Calculated properties

[r2SCAN] sodium platinum oxide Na₂PtO₂ (Immm), evaluated at temperature T = 600 K: median heat-carrier speed in the least thermally conductive direction = 1.7 km s⁻¹, κ-weighted median phonon lifetime for transport along the least conductive direction = 9.2 ps